First-principles data

formula  space group  case  theory  result
Y4HfZrO10  Amm2  -  GGA-PBE  computed smallest direct gap 4.464 eV
ordered Al0.5Ga0.5P  P-4m2, #115  -2.25% uniaxial strain parallel to [110]  LDA  energy relative to the unstrained cell 2.870 meV/atom; uniaxial stress, positive in tension -1.988 GPa